Compound; System; Method; Shortest S-Ru distance [Å]; Shortest S-Al distance [Å]; Expansion normal to the boundary, relative to the clean one [Å]
S_Ru at the Σ5(210)[001] STGB in RuAl (CsCl structure); number of solute atoms per unit GB area = 0.84 nm⁻²; DFT-r2SCAN; 2.29; 2.51; -0.04